Calculated properties

formula; case; method; remark; result
distorted form of the adsorbate-free c-TaN(100) surface; N atom (bonded to 2 C and Hf) of intact adsorbed Hf(NMe2)4, adsorbed at an areal density of 0.65/nm²; r2SCAN ΔSCF on r2SCAN+rVV10 geometries; "its lab check passed, but had no case like this; the thin slab distorts; the surface is metastable, as it has a lower form; the slab is probably too thin, so it may be 0.4 eV off"; initial-state N 1s chemical shift referenced to the substrate signal -0.93 eV
Ru(0001), with a full layer of H in fcc hollows; "N atom (in C11H24N3Zr, which has no bond to the surface; bonded to H, 2 C and Zr) of reacted ZrCp(NMe2)3 (turned into C11H24N3Zr (with H from the slab, with no bond to the surface)), coverage 0.99 per nm²"; r2SCAN ΔSCF on r2SCAN+rVV10 geometries; "not checked against measurements; other products may be lower"; initial-state part of the N 1s shift (relative to N bonded to 2 C and Zr in gaseous ZrCp(NMe2)3, a mean over 3 such atoms, after adding the adsorbate-free surface's work function) 4.05 eV
bare TiN(100); "N atom (in C4H12HfN2; bonded to 2 C and Hf) of the adsorbed product of the step Hf(NMe2)3* → Hf(NMe2)2* + NMe2* (earlier: Hf(NMe2)4 dissociates at its bond to NMe2), coverage 0.86 per nm²"; r2SCAN ΔSCF on r2SCAN+rVV10 geometries; "its lab check passed, but had no case like this; the program warned about the relaxation's electronic state; the product may have lower forms"; initial-state N 1s chemical shift referenced to the substrate signal -0.11 eV
slab of Al0.25Ga0.75N with SiO2-covered polar faces; "N atom (bonded to 1 Al at 1.87 Å and 3 Ga at 1.92 to 1.95 Å; 3.1 Å from the defect's centre; 3.9 Å into the Al0.25Ga0.75N from the interface at the metal face (0001) of Al0.25Ga0.75N) at a Ga dangling bond (backed by three N) with Si in place of the Ga (charge +1; spin moment 1 μB; 0.8 Å into the Al0.25Ga0.75N from the interface at the metal face (0001) of Al0.25Ga0.75N) in a stack"; PBEsol ΔSCF on HSE06 geometries; "atoms' shifts narrowly missed their lab check; one small model of the interface"; "N 1s initial-state shift with respect to the average binding energy in the interior of the Al0.25Ga0.75N without the defect 0.34 eV; N 1s core-level shift due to final-state screening, measured from the interior average of the Al0.25Ga0.75N with the defect absent 0.08 eV"
GaAs(110) (clean surface); "N atom (in N2, which has no bond to the surface; bonded to N; one of 2 alike) of reacted N2O (split into N2 (with no bond to the surface) and O (on Ga)), adsorbed at an areal density of 0.74/nm²"; r2SCAN ΔSCF on r2SCAN+rVV10 geometries; "not checked against measurements; other products may be lower"; N 1s BE shift due to initial-state effects (reference: N attached to one N in an isolated N2O molecule) 0.77 eV
Si3N4 on (001)-oriented Si; "N atom (bonded to 3 Si at 1.74 to 1.79 Å; 2.7 Å from the defect's centre; 0.4 Å into the Si from the interface) at an N vacancy with added 2 F (charge 0; spin moment 1 μB; at the interface) in a stack"; PBEsol ΔSCF on HSE06 geometries; "atoms' shifts narrowly missed their lab check; one small model of the interface"; "N 1s core-level shift in the initial-state approximation, with respect to the same atom in the absence of the defect -0.07 eV; final-state relaxation contribution to the N 1s BE shift vs. the same atom with no defect 0.07 eV"
bare β-Si3N4 (0001) surface; N atom (bonded to N, and to N and Si of the surface) of intact adsorbed N2O, adsorbed at an areal density of 0.67/nm²; r2SCAN ΔSCF on r2SCAN+rVV10 geometries; "its lab check passed, but had no case like this; the surface is metastable, as it has a lower form"; initial-state N 1s chemical shift referenced to the substrate signal 4.64 eV
InP(110) (clean surface); "N atom (in N2, which has no bond to the surface; bonded to N; one of 2 alike) of reacted N2O (split into N2 (with no bond to the surface) and O (on P)), adsorbed at an areal density of 0.68/nm²"; r2SCAN ΔSCF on r2SCAN+rVV10 geometries; "not checked against measurements; other products may be lower"; N 1s BE shift due to initial-state effects (reference: N attached to one N in an isolated N2O molecule) 0.70 eV
OH-terminated α-cristobalite SiO2(101) bearing 4.9 single Si–OH groups per square nanometer; "N atom (in C2H6NSb; bonded to 2 C and Sb) of the adsorbed product of the step O-Sb(NMe2)2* + H → O-Sb(NMe2)* + HNMe2 (earlier: Sb(NMe2)3 binds at O-H and loses NMe2 as HNMe2), adsorbed at an areal density of 0.61/nm²"; r2SCAN ΔSCF on r2SCAN+rVV10 geometries; "not checked against measurements; the product may have lower forms"; initial-state part of the N 1s shift (relative to N bonded to 2 C and Sb in gaseous Sb(NMe2)3) 1.01 eV